Simulation summary

Compound  Space group  System  Functional  Result
Ti2MoGa  Fm-3m  -  PBEsol+DMFT  largest persistent d-electron local moment in the paramagnet 0.104 Bohr magnetons; instantaneous d-shell moment (maximum over sites) 1.645 Bohr magnetons; quasiparticle mass renormalisation 1.150
Mn4Zn3GaSi4  Amm2  -  PBEsol+DMFT  largest persistent d-electron local moment in the paramagnet 2.039 Bohr magnetons; instantaneous d-shell moment (maximum over sites) 2.614 Bohr magnetons
HfPdAgSn  F-43m  on the lattice of HfPdAgAl  PBEsol+DMFT  largest persistent d-electron local moment in the paramagnet 0.024 Bohr magnetons; instantaneous d-shell moment (maximum over sites) 0.739 Bohr magnetons; quasiparticle mass renormalisation 1.005
Ta5NbC3  P3m1  -  PBEsol+DMFT  largest persistent d-electron local moment in the paramagnet 0.037 Bohr magnetons; instantaneous d-shell moment (maximum over sites) 1.679 Bohr magnetons; quasiparticle mass renormalisation 1.015
dinickel silicide  P-62m  -  PBEsol+DMFT  largest persistent d-electron local moment in the paramagnet 0.035 Bohr magnetons; instantaneous d-shell moment (maximum over sites) 0.976 Bohr magnetons; quasiparticle mass renormalisation 1.233
Mo2Co3Ag  P-6m2  -  PBEsol+DMFT  largest persistent d-electron local moment in the paramagnet 0.486 Bohr magnetons; instantaneous d-shell moment (maximum over sites) 1.771 Bohr magnetons; quasiparticle mass renormalisation 1.750
MoBr6  P-31m  -  PBEsol+DMFT  largest persistent d-electron local moment in the paramagnet 0.000 Bohr magnetons; instantaneous d-shell moment (maximum over sites) 1.771 Bohr magnetons
Mg2NbO3  C2/m  -  PBEsol+DMFT  largest persistent d-electron local moment in the paramagnet 1.050 Bohr magnetons; instantaneous d-shell moment (maximum over sites) 1.805 Bohr magnetons; quasiparticle mass renormalisation 3.107
TaNbP2  Pmm2  -1.5% biaxial strain in the (010) plane  PBEsol+DMFT  largest persistent d-electron local moment in the paramagnet 0.024 Bohr magnetons; instantaneous d-shell moment (maximum over sites) 1.714 Bohr magnetons; quasiparticle mass renormalisation 1.036
CaNiPt2Al2  Cmmm  -  PBEsol+DMFT  largest persistent d-electron local moment in the paramagnet 0.021 Bohr magnetons; instantaneous d-shell moment (maximum over sites) 0.948 Bohr magnetons; quasiparticle mass renormalisation 1.072
potassium niobium oxide  R-3  -  PBEsol+DMFT  largest persistent d-electron local moment in the paramagnet 0.033 Bohr magnetons; instantaneous d-shell moment (maximum over sites) 1.360 Bohr magnetons
Fe6Pt4NiPd  I4/mmm  -  PBEsol+DMFT  largest persistent d-electron local moment in the paramagnet 2.660 Bohr magnetons; instantaneous d-shell moment (maximum over sites) 2.853 Bohr magnetons
LaNiGe  I4_1md  -  PBEsol+DMFT  largest persistent d-electron local moment in the paramagnet 0.074 Bohr magnetons; instantaneous d-shell moment (maximum over sites) 1.010 Bohr magnetons; quasiparticle mass renormalisation 1.183
HfPdZn2  P4/mmm  -  PBEsol+DMFT  largest persistent d-electron local moment in the paramagnet 0.015 Bohr magnetons; instantaneous d-shell moment (maximum over sites) 0.753 Bohr magnetons; quasiparticle mass renormalisation 1.006
titanium monoselenide  P-6m2  -  PBEsol+DMFT  largest persistent d-electron local moment in the paramagnet 0.080 Bohr magnetons; instantaneous d-shell moment (maximum over sites) 1.614 Bohr magnetons; quasiparticle mass renormalisation 1.289
Sc4TiVPd6  C2/m  -  PBEsol+DMFT  largest persistent d-electron local moment in the paramagnet 3.327 Bohr magnetons; instantaneous d-shell moment (maximum over sites) 3.525 Bohr magnetons
Mg4NiZn3  P4/mmm  -  PBEsol+DMFT  largest persistent d-electron local moment in the paramagnet 0.065 Bohr magnetons; instantaneous d-shell moment (maximum over sites) 0.865 Bohr magnetons; quasiparticle mass renormalisation 1.096
Ta2RhAu  P4/mmm  -  PBEsol+DMFT  largest persistent d-electron local moment in the paramagnet 0.070 Bohr magnetons; instantaneous d-shell moment (maximum over sites) 1.239 Bohr magnetons; quasiparticle mass renormalisation 1.035
NbAgCo3Ni  R3m  -0.75% biaxial strain in the (0001) plane  PBEsol+DMFT  largest persistent d-electron local moment in the paramagnet 0.533 Bohr magnetons; instantaneous d-shell moment (maximum over sites) 1.767 Bohr magnetons; quasiparticle mass renormalisation 1.894
Cr2InGaO6  Pm  on the lattice of Mo2InGaO6  PBEsol+DMFT  largest persistent d-electron local moment in the paramagnet 2.949 Bohr magnetons; instantaneous d-shell moment (maximum over sites) 3.085 Bohr magnetons
Ta2Nb2V2AsP5  Cm  -  PBEsol+DMFT  largest persistent d-electron local moment in the paramagnet 0.113 Bohr magnetons; instantaneous d-shell moment (maximum over sites) 1.863 Bohr magnetons; quasiparticle mass renormalisation 1.131
ScFeO3  R-3c  -  PBEsol+DMFT  largest persistent d-electron local moment in the paramagnet 4.650 Bohr magnetons; instantaneous d-shell moment (maximum over sites) 4.682 Bohr magnetons
triiron nitride  P6_322  -  PBEsol+DMFT  largest persistent d-electron local moment in the paramagnet 1.235 Bohr magnetons; instantaneous d-shell moment (maximum over sites) 2.143 Bohr magnetons; quasiparticle mass renormalisation 2.843
rhombohedral LaCuO3  -  -  PBEsol+DMFT  largest persistent d-electron local moment in the paramagnet 0.103 Bohr magnetons; instantaneous d-shell moment (maximum over sites) 0.941 Bohr magnetons; quasiparticle mass renormalisation 1.314
FeNiP  P4/nmm  -  PBEsol+DMFT  largest persistent d-electron local moment in the paramagnet 0.815 Bohr magnetons; instantaneous d-shell moment (maximum over sites) 1.861 Bohr magnetons; quasiparticle mass renormalisation 1.945
BaRuP  P4/nmm  -  PBEsol+DMFT  largest persistent d-electron local moment in the paramagnet 0.046 Bohr magnetons; instantaneous d-shell moment (maximum over sites) 1.425 Bohr magnetons; quasiparticle mass renormalisation 1.044
niobium monoselenide  P-6m2  -  PBEsol+DMFT  largest persistent d-electron local moment in the paramagnet 0.152 Bohr magnetons; instantaneous d-shell moment (maximum over sites) 1.753 Bohr magnetons; quasiparticle mass renormalisation 1.143
Mo2IrRh  P4/mmm  -  PBEsol+DMFT  largest persistent d-electron local moment in the paramagnet 0.058 Bohr magnetons; instantaneous d-shell moment (maximum over sites) 1.762 Bohr magnetons; quasiparticle mass renormalisation 1.101
ZrCoAs  F-43m  -1.2% biaxial strain in the (001) plane  PBEsol+DMFT  largest persistent d-electron local moment in the paramagnet 0.010 Bohr magnetons; instantaneous d-shell moment (maximum over sites) 1.351 Bohr magnetons
dichromium triselenide  R-3c  -  PBEsol+DMFT  largest persistent d-electron local moment in the paramagnet 3.245 Bohr magnetons; instantaneous d-shell moment (maximum over sites) 3.451 Bohr magnetons
PdNiAgIn2  P3m1  at 8 GPa  PBEsol+DMFT  largest persistent d-electron local moment in the paramagnet 0.056 Bohr magnetons; instantaneous d-shell moment (maximum over sites) 0.926 Bohr magnetons; quasiparticle mass renormalisation 1.109
VCrNi8  P4/m  -  PBEsol+DMFT  largest persistent d-electron local moment in the paramagnet 1.001 Bohr magnetons; instantaneous d-shell moment (maximum over sites) 2.348 Bohr magnetons; quasiparticle mass renormalisation 1.665